Calculated properties

At the r2SCAN level, an O atom (bonded to 1 In, 2 Ga and 1 Zn; 3.67 Å from the defect) at an O vacancy (charge +2; the missing O was bonded to 1 Ga and 3 Zn; nearest metals Ga at 2.3 Å, Zn at 2.6 Å, Zn at 3.1 Å, Zn at 3.5 Å and Ga at 3.6 Å) in amorphous InGaZnO$_4$ with a low mass density of 5.53 g cm⁻³ (remark: not checked against measurements; a learned potential made the glass; without the cell's charged background, about 0.2 eV higher per unit of positive charge; with the core hole its sign may differ) shows an initial-state O 1s core-level shift (CLS) from the mean O binding energy in the defect-free film of -0.06 eV and an initial-state O 1s core-level binding energy shift relative to the same atom in the defect-free structure of -0.21 eV.

According to optB86b-vdW, the SnSe$_2$/SnSe$_2$ bilayer in AbC CbA registry with the top layer rotated in plane by 180° (at 4 GPa vertical pressure, sites listed from the bottom up, capitals for anions) (remark: not checked against measurements; sensitive to the choice of valence shells) has an energy (enthalpy) with respect to AbC AcB stacking of 382.41 meV per unit cell and an interlayer separation measured between the facing planes of atoms of 3.343 Å.

At the PBEsol level, the non-close-packed step running along [11-2] on the (111) surface of NiSi$_2$ (CaF2 structure, unreconstructed (132) vicinal slab, stoichiometric single-height steps separated by 7.6 Å terraces ending in an intact Si-Ni-Si sandwich, energetically preferred edge in PBEsol midway between the Si-rich and Ni-rich limits, most undercoordinated atom Si with 5 neighbors, for the nickel atom having 5 neighbors in a 2.80 Å radius) shows an outward relaxation perpendicular to the vicinal surface relative to the bulk-terminated position of -0.18 Å, a mean bond strain with respect to the bulk crystal of -2.4 % and a centre of the occupied d band (ε$_d$ − E$_F$) of -2.48 eV.

At the HSE06 on r2SCAN geometries level, an O atom (neighbours In at 2.13 Å (which has 6 O), In at 2.16 Å (6 O), In at 2.17 Å (6 O), In at 2.35 Å (6 O); 2.87 Å from the defect) at interstitial H (charge -1; as H on metal; nearest metals In at 1.8 Å, In at 2.2 Å, In at 2.5 Å, In at 3.0 Å and In at 3.2 Å) in amorphous indium gallium oxide with an atomic In:Ga ratio of 2:1 (remark: such values missed their lab check; a learned potential made the glass; usually not the lowest form at this charge; includes a lasting rearrangement of the glass) shows a ¹⁷O quadrupolar coupling constant C_Q of 2.56 MHz and an EFG asymmetry parameter η of 0.88.

According to r2SCAN with HSE06 band edges, Ni on Cu's site in Cu2O [Pn-3m] (remark: such peaks were too low in GaN; this method missed its lab check on levels) has an emission peak energy for radiative hole capture in charge state -1 of 1.61 eV.

According to ωB97M-V//ωB97X-D3(BJ), the gas-phase dissociation HCOOMe⁺ → CH2OCHO⁺ + H (parent molecule: methyl formate) (remark: not checked against measurements) has a 0 K dissociation energy of 1.31 eV.

At the scalar-relativistic CCSD(T) level, the Fe + Sr system (two neutral atoms in free space) (lowest-energy electronic solution found, head-on encounter, energy as E$_{CM}$) (remark: not checked against measurements; less sure, as one determinant describes the pair poorly) shows a distance of closest approach r$_0$ at E = 3 eV of 1.863 Å, a distance of closest approach r$_0$ at E = 10 eV of 1.517 Å and a distance of closest approach r$_0$ at E = 1000 eV of 0.583 Å.

At the ωB97M-V//ωB97X-D3(BJ) level, gaseous W(PF3) (name: (trifluorophosphine)tungsten) (remark: not checked against measurements; a ground state's spin is unsure; lacks the spin-orbit correction) shows a vertical photodetachment energy of the anion of 2.12 eV.

At the ωB97M-V//ωB97X-D3(BJ) level, the gas-phase dissociation AsCl2(NEtMe) → AsCl2 + NEtMe (remark: not checked against measurements) shows an energy required to break the bond at T = 0 K of 2.53 eV.

According to rev-vdW-DF2//r2SCAN+rVV10, the reaction O-H* + Hf(NEtMe)4 → O-Hf(NEtMe)3* + HNEtMe (first ligand exchange) on hydroxylated monoclinic HfO$_2$(001) with 7.6 bridging OH/nm² (surface cell area 1.06 nm²) (remark: r2SCAN+rVV10 missed its lab check on barriers; no saddle was found; the barrier from the intact adsorbed state is unknown) has an effective energy barrier including the desorption step (largest climb from any state to any later state) of 0.49 eV.

At the LAK level, Heusler Au$_2$ScAl (at the r2SCAN equilibrium geometry) shows a ρ₀ × λ, isotropic constant electron mean free path of 10.6 ×10⁻¹⁶ Ω m².

At the HSE06 level, a P-on-N substitution complexed with a N vacancy defect in GaN (ground-state structure at each charge state q) (remark: not checked against measurements) shows a (0/-1) charge transition level above the VBM at -1.5% hydrostatic volume change of 2.899 eV, a (0/-1) charge transition level above the VBM at +1.5% hydrostatic volume change of 2.871 eV, a (0/-1) charge transition level above the VBM at -2% biaxial strain in the (001) plane of 2.794 eV, a (0/-1) charge transition level above the VBM at +2% biaxial strain in the (001) plane of 2.830 eV, a CTL (0/-1) from the valence band edge at -1% strain, [100] uniaxial loading, most favourable orientation of 2.786 eV and a CTL (0/-1) from the valence band edge at +1% strain, [100] uniaxial loading, most favourable orientation of 2.840 eV.

At the HSE06 on r2SCAN geometries level, an O atom (bonded to 3 In; 2.88 Å from the defect) at interstitial H (charge -1; as H on metal; nearest metals Zn at 1.6 Å, In at 2.1 Å, In at 2.3 Å, Zn at 2.6 Å and Zn at 3.1 Å) in amorphous indium zinc oxide with an atomic In:Zn ratio of 1:1 (remark: such values missed their lab check; a learned potential made the glass; usually not the lowest form at this charge; includes a lasting rearrangement of the glass) shows a ¹⁷O quadrupolar coupling constant C_Q of 4.60 MHz.

According to r2SCAN-D4//ωB97X-D3(BJ), the gas-phase dissociative ionization e⁻ + PtOF → PtO + F⁺ + 2 e⁻ (remark: not checked against measurements; a ground state's spin is unsure) has a minimum energy thermochemically required for the reaction at 0 K of 21.43 eV.

At the r2SCAN-D4//ωB97X-D3(BJ) level, the gas-phase dissociative electron attachment e⁻ + AuS → Au + S⁻ (remark: not checked against measurements; includes a large, rough spin-orbit shift) shows a minimum energy thermochemically required for the reaction at 0 K of 0.91 eV.

At the ωB97X-D3(BJ) level, gaseous ZrF3Cl⁻ (doublet, anion of: chlorotrifluorozirconium) shows a Hirshfeld charge on Zr of 0.46 e, a Hirshfeld net atomic charge on each fluorine of -0.36 e, a Hirshfeld charge on Cl of -0.39 e, a Hirshfeld spin density on Zr of 0.89, a Hirshfeld ρ$_s$ per F atom of 0.02 and a Hirshfeld spin density on Cl of 0.04.

According to LAK ΔSCF on r2SCAN geometries, the metal atom (of those within 4 Å) whose 1s level changes most at an O vacancy (charge +2) in a-InGaZnO (In:Ga:Zn = 3:1:1) (remark: not checked against measurements; a learned potential made the glass; some sites aren't minima in HSE06; some sites include a lasting rearrangement of the glass) has a 1σ scatter in ΔE$_B$(In 3d) over 10 sites where the atom is In of 0.28 eV.

According to HSE06 ΔSCF on r2SCAN+rVV10 geometries, a surface O atom (bonded to H and Si, and to Hf of the adsorbate; donating an H bond to O; 0.8 Å below the adsorbate-free surface's top heavy atom) beside the adsorbed product of the step O-H* + HfCl4 → O-HfCl3* + HCl on amorphous SiO2 with 4.1 OH per nm² (coverage 0.69 per nm²) (remark: its lab check passed, but had no case like this; one small patch, and a learned potential made the glass; the surface is metastable, as it has a lower form; the product may have lower forms) has an O 1s core-level binding energy (CLBE, from the surface's pre-adsorption vacuum level, aligned to one measured peak) of 539.61 eV and a XPS chemical shift of O 1s from the substrate component of 1.44 eV.

At the ωB97M-V//ωB97X-D3(BJ) level, the gas-phase dissociation GeEtCl3⁻ → GeCl3 + C2H5⁻ (remark: not checked against measurements) shows a 0 K dissociation energy of 4.74 eV.

At the r2SCAN+rVV10 level, H/Cu(111) with 1.5 H atoms nm⁻² adsorbed on the originally clean surface (surface unit cell of 0.66 nm²) (remark: this method missed its lab check on level shifts) shows an E$_{vac}$ − E$_F$ of 4.92 eV and a work function change upon surface modification of -0.03 eV.

According to r2SCAN, a regular O atom near the interface of amorphous Al2O3 on bixbyite In2O3(001) (1.9 Å into the amorphous Al2O3 from interface 1, total charge +1, reaction: O-H → H on another O, sought towards the channel's middle) (remark: one path at one site in one model; the reactants have a lower arrangement; the products have a lower arrangement; only H's modes are counted; not checked against measurements) has a ZPE correction to E$_a$,fwd with ordinary hydrogen (protium) of -0.147 eV, a ΔZPE of the forward barrier for D of -0.104 eV, a ZPVE correction to the reverse reaction barrier with H of -0.133 eV, a zero-point correction to the reverse barrier with deuterium of -0.094 eV, a ZPE(final state) − ZPE(initial state), H isotope of -0.014 eV and a zero-point energy correction to the reaction energy, with deuterium of -0.010 eV.

At the r2SCAN+rVV10//rev-vdW-DF2 level, the ligand-loss step (cyclo[C(CH$_2$)CHCHCHCH])Ir(COD)(ad) → cyclo[C(CH$_2$)CHCHCHCH](ad) + Ir(COD)(ad) on the (111) facet of Ir (cod: 1,5-cyclooctadiene) (remark: this method puts whole depositions too far uphill) shows a reaction energy E$_{rxn}$, non-interacting separate adsorbates of -0.54 eV.

According to transition-state theory with Eckart tunneling on PBE0-D3(BJ)//ωB97X-D3(BJ), the gas-phase reaction C6H5NH2 + cyclo[OSiH2OSiH2OSiH2OSiH2] → C6H5NHSiH2OSiH2OSiH2OSiH2OH (second reactant: a molecular model of a siloxane ring of four Si; surface modeled: silica) (remark: not checked against measurements) has a decadic logarithm of the reaction rate constant in cm³ per molecule per second at 100 °C in the high-pressure limit of -32.9, a decadic logarithm of the reaction rate constant in cm³ per molecule per second at 200 °C in the high-pressure limit of -29.4, a decadic logarithm of the reaction rate constant in cm³ per molecule per second at 300 °C in the high-pressure limit of -27.0 and a decadic logarithm of the reaction rate constant in cm³ per molecule per second at 400 °C in the high-pressure limit of -25.3.

According to ωB97M-V//PBE0-D3(BJ), gaseous CoCp(CO)(NMe3) (remark: a ground state's spin is unsure) has a spin multiplicity 2S+1 of the electronic ground state of 3.